Simulation summary

| compound | symmetry | method | V/N [Å³/atom] |
|---|---|---|---|
| GaZrN₂ | C2/m | vdW-DF3-opt2 | 11.5 |